O-deficient site (V_O) with added H close to the a-ZrO2/a-Al2O3 interface, distance from interface 1 into the amorphous Al2O3: 5.2 Å / TASK (remark: one site in one model; shallow levels aren't counted; the passivant doesn't stay bonded at the defect; a nearby site is lower; a lower state of another sort isn't counted; includes a wider rearrangement of the stack; its depth differs with its charge) / stable charge with the Fermi level at the VBM of amorphous ZrO2: 3 e / stable charge with the Fermi level at the CBM of amorphous ZrO2: -1 e
near-interfacial V_O in an amorphous ZrO2/SiO2 bilayer, both layers amorphous, 2-coordinated site (all Zr) in amorphous ZrO2, 4.7 Å away from interface 2 / TASK (remark: one site in one model; shallow levels aren't counted; includes a wider rearrangement of the stack; a lower structure may be missing) / stable charge with the Fermi level at the VBM of amorphous ZrO2: 2 e / stable charge with the Fermi level at the CBM of amorphous ZrO2: 0.00 e